compound & symmetry & system & theory & result \\
\hline
trigonal vanadium tin selenide VSnSe$_4$ & #164 & (0001) plane strained biaxially by -1.2% & DFT-LDA & magnetic moment 0.17 μB per atom \\
monoclinic Mg$_3$S$_2$Se & #8 & - & MACE-MPA-0 (machine-learned potential) & formation energy -1.36 eV per atom \\